DFT results

* fcc Cu(110) with one adsorbed Si atom per cell, 108 Å² surface cell: DFT (r2SCAN) average Cu–Si bond length between deposited atoms and the substrate 2.36 angstrom